## clean Ru(0001), C atom (in CH3; bonded to 3 H, and to 3 Ru of the surface) of reacted AlMe2Cl (split into CH3Al (on Ru), CH3 (on Ru) and Cl (on Ru)), surface concentration Γ = 0.99 nm⁻²
RPBE ΔSCF on r2SCAN+rVV10 geometries results
remark: its lab check passed, but had no case like this; other products may be lower
C 1s core-level binding energy (CLBE, Fermi-level reference, aligned to one measured peak): 284.19 eV

## dried amorphous SiO₂ substrate with exposed, strained silicon sites and 1.4 × 10¹⁴ free OH groups per cm², C atom (in C4H12NSi; bonded to 3 H and C; one of 2 alike) of reacted SiH2(NEt2)2 (split into C4H12NSi (on O) and C4H10N (on Si)), surface concentration Γ = 0.69 nm⁻²
r2SCAN ΔSCF on r2SCAN+rVV10 geometries results
remark: its lab check passed, but had no case like this; one small patch, and a learned potential made the glass; the surface is metastable, as it has a lower form; other products may be lower
binding energy E_b of the carbon 1s level with respect to the vacuum level of the surface without adsorbates (calibrated to one measured line): 290.49 eV

## β-Si3N4(0001) with 6.0 NH2 and 6.0 NH per nm², C atom (bonded to 3 H and C; one of 3 alike) of intact adsorbed AlEt3, coverage 0.67 per nm²
r2SCAN ΔSCF on r2SCAN+rVV10 geometries results
remark: its lab check passed, but had no case like this
binding energy E_b of the carbon 1s level with respect to the vacuum level of the surface without adsorbates (calibrated to one measured line): 288.28 eV

## amorphous HfO₂ surface with OH at an areal density of 6.7 nm⁻², C atom (bonded to 3 H and C; the lower in binding energy of 2 such) of intact adsorbed iPrOH, surface concentration Γ = 0.84 nm⁻²
PBEsol ΔSCF on r2SCAN+rVV10 geometries results
remark: its lab check passed, but had no case like this; one small patch, and a learned potential made the glass
binding energy E_b of the carbon 1s level with respect to the vacuum level of the surface without adsorbates (calibrated to one measured line): 289.48 eV

## (110) surface of molybdenum with a 2×1 superstructure of oxygen in threefold hollows at half-monolayer coverage, C atom (in C5H7O2; bonded to 3 H and C; one of 2 alike) of reacted acetylacetone (enol) (split into C5H7O2 (on Mo) and H (on Mo)), surface concentration Γ = 0.89 nm⁻²
r2SCAN ΔSCF on r2SCAN+rVV10 geometries results
remark: its lab check passed, but had no case like this; other products may be lower
C 1s core-level binding energy (CLBE, Fermi-level reference, aligned to one measured peak): 285.22 eV

## bare W(110), C atom (in C6H5S; bonded to H and 2 C, and to W of the surface; C-C 1.44 to 1.47 Å, C-surface W 2.20 Å; one of 2 alike) of reacted PhSH (split into C6H5S (on W) and H (on W)), coverage 0.88 per nm²
r2SCAN ΔSCF on r2SCAN+rVV10 geometries results
remark: its lab check passed, but had no case like this; other products may be lower
C 1s core-level binding energy (CLBE, Fermi-level reference, aligned to one measured peak): 283.94 eV

## amorphous Al₂O₃ surface with OH at an areal density of 7.2 nm⁻², C atom (bonded to 3 H and F) of intact adsorbed CH3F, surface concentration Γ = 0.90 nm⁻²
r2SCAN ΔSCF on r2SCAN+rVV10 geometries results
remark: its lab check passed, but had no case like this; one small patch, and a learned potential made the glass; the surface is metastable, as it has a lower form; less sure, as electrons probably drifted into a level that the hole pulls down
binding energy E_b of the carbon 1s level with respect to the vacuum level of the surface without adsorbates (calibrated to one measured line): 293.25 eV

## clean (1̄11)-oriented monoclinic ZrO₂ surface, C atom (bonded to H, 2 C and Ru; one of 7 alike) of intact adsorbed Ru(EtCp)2, surface concentration Γ = 0.75 nm⁻²
r2SCAN ΔSCF on r2SCAN+rVV10 geometries results
remark: its lab check passed, but had no case like this
binding energy E_b of the carbon 1s level with respect to the vacuum level of the surface without adsorbates (calibrated to one measured line): 289.99 eV

## gaseous hexafluorobutadiene (C4F6), C atom (bonded to 2 C and F; one of 2 alike), molecule in isolation
RPBE ΔSCF on r2SCAN+rVV10 geometries results
C 1s binding energy (referenced to the vacuum level, calibrated to one measured line): 293.85 eV
C 1s BE shift from C with 4 bonded H neighbors in CH₄ vapor: 3.01 eV

## gaseous tris(cyclopentadienyl)yttrium (YCp3), C atom (bonded to H, 2 C and Y; one of 15 alike), molecule in isolation
PBEsol ΔSCF on r2SCAN+rVV10 geometries results
remark: its lab check passed, but lacked some of these elements
C 1s binding energy (referenced to the vacuum level, calibrated to one measured line): 289.74 eV
C 1s BE shift from C with 4 bonded H neighbors in CH₄ vapor: -1.10 eV

## amorphous InGaZnO₄ surface with OH at an areal density of 6.9 nm⁻², C atom (bonded to H, O and 2 C) of intact adsorbed iPrOH, surface concentration Γ = 0.86 nm⁻²
r2SCAN ΔSCF on r2SCAN+rVV10 geometries results
remark: its lab check passed, but had no case like this; one small patch, and a learned potential made the glass; the surface is metastable, as it has a lower form
binding energy E_b of the carbon 1s level with respect to the vacuum level of the surface without adsorbates (calibrated to one measured line): 291.77 eV

## gaseous bis(1-dimethylamino-2-propoxo)nickel (Ni(dmap)2), C atom (bonded to 3 H and C; one of 2 alike), molecule in isolation
PBEsol ΔSCF on r2SCAN+rVV10 geometries results
remark: its lab check passed, but lacked some of these elements
C 1s binding energy (referenced to the vacuum level, calibrated to one measured line): 289.92 eV
C 1s BE shift from C with 4 bonded H neighbors in CH₄ vapor: -0.92 eV

## gaseous triethylborane (BEt3), C atom (bonded to 2 H, C and B; one of 3 alike), molecule in isolation
HSE06 ΔSCF on r2SCAN+rVV10 geometries results
C 1s binding energy (referenced to the vacuum level, calibrated to one measured line): 289.80 eV
C 1s BE shift from C with 4 bonded H neighbors in CH₄ vapor: -1.04 eV

## pristine NiAl(110), C atom (bonded to H, 2 C and Hf; one of 5 alike) of intact adsorbed HfCp(NMe2)3, surface concentration Γ = 1.08 nm⁻²
RPBE ΔSCF on r2SCAN+rVV10 geometries results
remark: its lab check passed, but had no case like this; the hole is probably overscreened in this small cell; a charge-transfer final state, so the main line may lie higher
C 1s core-level binding energy (CLBE, Fermi-level reference, aligned to one measured peak): 285.41 eV

## clean Co(0001), C atom (bonded to O and Mo; one of 3 alike) of intact adsorbed Mo(CO)6, surface concentration Γ = 1.19 nm⁻²
r2SCAN ΔSCF on r2SCAN+rVV10 geometries results
remark: its lab check passed, but had no case like this; at best metastable, as a reacted form is lower
C 1s core-level binding energy (CLBE, Fermi-level reference, aligned to one measured peak): 285.84 eV

## gaseous tetramethylethylenediamine (tmeda), C atom (bonded to 3 H and N; one of 4 alike), molecule in isolation
r2SCAN ΔSCF on r2SCAN+rVV10 geometries results
C 1s binding energy (referenced to the vacuum level, calibrated to one measured line): 291.16 eV
C 1s BE shift from C with 4 bonded H neighbors in CH₄ vapor: 0.32 eV
ΔBE_initial(C 1s) vs. C bonded to 4 H in CH₄(g): 0.95 eV
final-state relaxation contribution to the C 1s chemical shift from carbon bonded to 4 hydrogen atoms in the free CH₄ molecule: -0.63 eV

## clean (111) facet of bixbyite-structured In₂O₃, C atom (in C2H3O2; bonded to 3 H and C) of reacted acetic acid (split into C2H3O2 (on In) and H (on O)), surface concentration Γ = 0.56 nm⁻²
PBEsol ΔSCF on r2SCAN+rVV10 geometries results
remark: other products may be lower
binding energy E_b of the carbon 1s level with respect to the vacuum level of the surface without adsorbates (calibrated to one measured line): 290.67 eV

## bare RuAl(110), C atom (bonded to 3 H and Si; one of 3 alike) of intact adsorbed SiMe3Cl, coverage 1.00 per nm²
r2SCAN ΔSCF on r2SCAN+rVV10 geometries results
remark: its lab check passed, but had no case like this; at best metastable, as a reacted form is lower; the hole is probably overscreened in this small cell; a charge-transfer final state, so the main line may lie higher
C 1s core-level binding energy (CLBE, Fermi-level reference, aligned to one measured peak): 285.43 eV

## 0.25 ML O(fcc)/Ir(111)-(2×2), C atom (in C10H10Co2O4; bonded to O and Co, and to Ir of the surface) of reacted dicobalt hexacarbonyl tert-butylacetylene (split into C10H10Co2O4 (on Ir), CO (on Ir and O) and CO2 (with O from the slab, with no bond to the surface)), surface concentration Γ = 0.98 nm⁻²
RPBE ΔSCF on r2SCAN+rVV10 geometries results
remark: its lab check passed, but had no case like this; other products may be lower
C 1s core-level binding energy (CLBE, Fermi-level reference, aligned to one measured peak): 285.53 eV

## gaseous methoxo(methyl)bis(methylcyclopentadienyl)hafnium (Hf(MeCp)2Me(OMe)), C atom (bonded to H, 2 C and Hf; C-C 1.41 to 1.42 Å, C-Hf 2.53 Å; one of 4 alike), isolated molecule
PBEsol ΔSCF on r2SCAN+rVV10 geometries results
remark: its lab check passed, but lacked some of these elements
C 1s binding energy (referenced to the vacuum level, calibrated to one measured line): 289.88 eV
C 1s BE shift from C with 4 bonded H neighbors in CH₄ vapor: -0.96 eV

## bare, unpassivated (001) surface of the C54 polymorph of TiSi₂, C atom (bonded to 3 H and N; one of 2 alike) of intact adsorbed HNMe2, surface concentration Γ = 0.64 nm⁻²
r2SCAN ΔSCF on r2SCAN+rVV10 geometries results
remark: its lab check passed, but had no case like this; the thin slab distorts; the surface is metastable, as it has a lower form
C 1s core-level binding energy (CLBE, Fermi-level reference, aligned to one measured peak): 286.48 eV

## adsorbate-free Si(100) with buckled Si-Si dimers in a p(2×2) arrangement, C atom (in C2H6Al; bonded to 3 H and Al; one of 2 alike) of reacted AlMe3 (split into C2H6Al (on Si) and CH3 (on Si)), surface concentration Γ = 0.85 nm⁻²
HSE06 ΔSCF on r2SCAN+rVV10 geometries results
remark: its lab check passed, but had no case like this; other products may be lower
binding energy E_b of the carbon 1s level with respect to the vacuum level of the surface without adsorbates (calibrated to one measured line): 288.06 eV

## bare Rh(111), C atom (bonded to F and 2 C, and to Rh of the surface; one of 2 alike) of intact adsorbed hexafluorobutadiene, coverage 1.01 per nm²
RPBE ΔSCF on r2SCAN+rVV10 geometries results
remark: its lab check passed, but had no case like this
C 1s core-level binding energy (CLBE, Fermi-level reference, aligned to one measured peak): 285.33 eV

## gaseous trimethoxo(pentamethylcyclopentadienyl)titanium (Ti(C5Me5)(OMe)3), C atom (bonded to 3 H and O; one of 3 alike), molecule in isolation
r2SCAN ΔSCF on r2SCAN+rVV10 geometries results
C 1s binding energy (referenced to the vacuum level, calibrated to one measured line): 291.47 eV
C 1s BE shift from C with 4 bonded H neighbors in CH₄ vapor: 0.63 eV
ΔBE_initial(C 1s) vs. C bonded to 4 H in CH₄(g): 1.49 eV
final-state relaxation contribution to the C 1s chemical shift from carbon bonded to 4 hydrogen atoms in the free CH₄ molecule: -0.86 eV

## bare Pnma-NiSi(010) (shortest cell edge along b), C atom (in CH3S; bonded to 3 H and S) of reacted MeSH (split into CH3S (on Si) and H (on Si)), surface concentration Γ = 0.89 nm⁻²
PBEsol ΔSCF on r2SCAN+rVV10 geometries results
remark: its lab check passed, but had no case like this; the thin slab distorts; the surface is metastable, as it has a lower form; other products may be lower
C 1s core-level binding energy (CLBE, Fermi-level reference, aligned to one measured peak): 284.87 eV

## gaseous triethylphosphine (PEt3), C atom (bonded to 3 H and C; one of 3 alike), isolated molecule
HSE06 ΔSCF on r2SCAN+rVV10 geometries results
C 1s binding energy (referenced to the vacuum level, calibrated to one measured line): 290.50 eV
C 1s BE shift from C with 4 bonded H neighbors in CH₄ vapor: -0.34 eV

## gaseous triethylamine (NEt3), C atom (bonded to 3 H and C; one of 3 alike), molecule in isolation
HSE06 ΔSCF on r2SCAN+rVV10 geometries results
C 1s binding energy (referenced to the vacuum level, calibrated to one measured line): 290.37 eV
C 1s BE shift from C with 4 bonded H neighbors in CH₄ vapor: -0.47 eV

## gaseous N,N'-dimethyl-2,4-pentanediimine (enamine) (Hnacnac), C atom (bonded to 3 H and C; C-C 1.51 Å), molecule in isolation
r2SCAN ΔSCF on r2SCAN+rVV10 geometries results
C 1s binding energy (referenced to the vacuum level, calibrated to one measured line): 290.25 eV
C 1s BE shift from C with 4 bonded H neighbors in CH₄ vapor: -0.59 eV
ΔBE_initial(C 1s) vs. C bonded to 4 H in CH₄(g): 0.24 eV
final-state relaxation contribution to the C 1s chemical shift from carbon bonded to 4 hydrogen atoms in the free CH₄ molecule: -0.83 eV